{"formula": "rhombohedral Y₃Zr₃TaN₈", "sg": "R3̄m", "case": "neutral Ta on the Zr site (TaZr), 30 atoms/cell", "xc": "HSE06", "DOS near EF (about ±0.4 eV) [states/eV per atom]": 0.166}
{"formula": "(010)-oriented monoclinic SrCa₅S₆ surface", "sg": "C2/m", "case": "t_film = 18.1 Å", "xc": "vdW-DF3-opt1", "ionization potential (IP) [eV]": 4.67}